InSTl (C2/m) by OFR2 → electronic density of states near the Fermi level (within about 0.2 eV) 0.128 states/eV per atom
Al3ReSi2Zr3 (P-62m) by DFT (PBEsol) → elastic stiffness constant C33 248.2 GPa, elastic stiffness constant C44 101.2 GPa, Voigt-Reuss-Hill Poisson ratio ν_VRH 0.252, longitudinal sound speed in the polycrystalline material 6.249 km/s, aggregate shear-wave velocity VS 3.596 km/s, Debye temperature from elastic constants 462.8 K
Cs3AuGe4 (Pmmn), +1.2% biaxial strain in the (001) plane by DFT (PBEsol) (remark: doubtful) → hole eff. mass (directional harmonic avg.) 0.341 m_0
Ag3AsS4 (Pmn2_1) by PBE0 → calculated smallest valence-to-conduction band gap at the same k-point 2.311 eV
InLi7 (P-1) by r2SCAN meta-GGA → mass per unit volume 1.753 g cm⁻³, average nearest-neighbor distance 2.887 Å, a-axis length 5.184 Å, b 5.249 Å, unit-cell edge length c 5.991 Å, average distance from the In site to its 12 nearest neighbors 2.972 Å
Mg2Se3Te2Zn3 (R3m), under 1 GPa pressure by evGW0@PBEsol → calculated energy band gap 1.7 eV
In4NP2As (C2) by PET-OMat-S (machine-learned potential) → longitudinal sound speed in the polycrystalline material 4.478 km/s, aggregate shear-wave velocity VS 2.433 km/s, Debye temperature from elastic constants 280.0 K
PuTl3 (Pm-3m), under biaxial strain of +3% in the (111) plane by HSE06 hybrid DFT → volume 28 Å³ per atom
AlGa2N2P (P3m1), under 20 GPa pressure by PBEsol+D3(BJ) → electronic density of states near the Fermi level (within about 0.2 eV) 0.110 states/eV per atom
LaRu2FeO6 (R3), +1.2% biaxial strain in the (0001) plane by DFT (PBEsol) → calculated energy band gap 0.0 eV
Hf4Co2NiPt (Pmm2) by GAM (remark: doubtful: it includes the strain energy of another functional's geometry) → E_f -0.3 eV per atom
D022 Ni3V by DFT-LDA → electronic density of states near the Fermi level (within about 0.2 eV) 0.675 states/eV per atom, average electron speed at the Fermi level 2.705 10⁵ m/s
GeNSc2 (P6_3/mmc) by MACE-MPA-0 (machine-learned potential) → elastic stiffness constant C44 76.50 GPa, Voigt-Reuss-Hill Poisson ratio ν_VRH 0.247, longitudinal sound speed in the polycrystalline material 6.661 km/s, aggregate shear-wave velocity VS 3.861 km/s, Debye temperature from elastic constants 511.9 K
Ba2BrP (R-3m) by SevenNet-l3i5 (machine-learned potential) → shear modulus (VRH average) 14.29 GPa, Young's modulus E in the Hill approximation 35.81 GPa, elastic stiffness constant C11 52.69 GPa, elastic stiffness constant C12 17.71 GPa, elastic stiffness constant C13 15.29 GPa, elastic stiffness constant C33 27.35 GPa
CuFeNi6 (P4/mmm) by r2SCAN meta-GGA → magnetization M 0.9 μ_B/atom
Fe7Co (I4/mmm) by SevenNet-0 (machine-learned potential) → volume 11 Å³ per atom